fluorinated m-HfO<sub>2</sub>(-111) (18.3 F nm⁻²) after 4.6 nm⁻² O → 2 F exchanges, one impact of a neutral 50 eV Ar atom, normal incidence, impact line 0.85 Å from a F atom 2.1 Å below the top and 1.61 Å from a Hf atom 2.9 Å below the top, slab at 0 K; r2SCAN molecular dynamics (remark: one trajectory, not a mean); maximum depth d<sub>max</sub> of Ar below the topmost host atom (negative above it) 3.35 Å; smallest projectile–F internuclear distance during the collision 1.49 Å; smallest projectile–Hf internuclear distance during the collision 1.96 Å; smallest projectile–O internuclear distance during the collision 2.37 Å; highest recoil energy among the slab's oxygen atoms 4.69 eV; highest recoil energy among the slab's hafnium atoms 1.33 eV
surface obtained by adding 13.5 F atoms per nm² to pristine Si(100) with tilted dimers in p(2×2) order, one impact of a neutral 50 eV Ar atom, incident along the normal, on a line that passes 1.99 Å from F 0.9 Å above the top and 1.23 Å from F 0.2 Å below the top, slab at 0 K; r2SCAN molecular dynamics (remark: one trajectory, not a mean); maximum depth d<sub>max</sub> of Ar below the topmost host atom (negative above it) 3.04 Å; smallest projectile–F internuclear distance during the collision 1.62 Å; smallest projectile–Si internuclear distance during the collision 1.62 Å; highest recoil energy among the slab's silicon atoms 9.74 eV; highest recoil energy among the slab's fluorine atoms 10.22 eV
clean TiN(100) surface, one impact of a neutral 15 eV Ar atom, incident along the normal, aimed at a point 0.1 Å from the highest Ti atom, on a line that passes 0.10 Å from Ti 0.2 Å below the top and 0.10 Å from N 2.2 Å below the top, slab at 0 K; r2SCAN molecular dynamics (remark: one trajectory, not a mean); maximum depth d<sub>max</sub> of Ar below the topmost host atom (negative above it) -1.29 Å; smallest projectile–N internuclear distance during the collision 2.45 Å; smallest projectile–Ti internuclear distance during the collision 1.66 Å; highest recoil energy among the slab's titanium atoms 7.30 eV; highest recoil energy among the slab's nitrogen atoms 1.36 eV